Within GGA-PBEsol, a Ga atom occupying a Zn lattice site (Ga<sub>Zn</sub>) (next to 4 S) in tetragonal Zn<sub>5</sub>S<sub>3</sub>Se<sub>2</sub> (I-4m2) (1 out of 25) is found to have a substitution energy of 1.48 eV. a monoclinic SnGeS<sub>2</sub>(010) slab (Cm) (5.9 Å thick) was studied in GGA-PBEsol, where its computed smallest direct gap equals 0.638 eV. a trigonal InGaNAs(11-20) slab (P3m1) (7.4 Å thick) was studied in GGA-PBE, where its ionization energy equals 4.70 eV. A Hg atom occupying an Al lattice site (Hg<sub>Al</sub>) in monoclinic CuAlSi<sub>2</sub>O<sub>6</sub> (C2/c) (1 out of 4) was studied in GGA-PBEsol, where its substitution energy equals 7.39 eV. a hexagonal hafnium molybdenum nitride HfMoN<sub>2</sub>(11-20) slab (P-6m2) (8.9 Å thick) was studied in LDA, where its work function equals 3.91 eV. Within GGA-PBEsol, a monoclinic MgCd<sub>3</sub>S<sub>2</sub>Se<sub>2</sub>(010) slab (Cm) (8.4 Å thick) is found to have an ionization energy of 5.99 eV. a cubic carbon(111) slab (Fd-3m) (d<sub>slab</sub> = 10.3 Å, hydrogen termination) was studied in GGA-PBE, where its distance between the film's outermost nuclei other than H equals 8.720 Å and its shortest distance between two atoms other than H equals 1.537 Å. rhombohedral Cd<sub>2</sub>Zn<sub>3</sub>S<sub>4</sub>Se (R3m) was studied in PET-OMat-S+D3(BJ) (machine-learned potential), where its bulk modulus equals 64 GPa.